Ca2FeCrO5 (Pmc21, No. 26) was studied in r2SCAN+U, where its magnetic moment equals 0.00 μB per atom.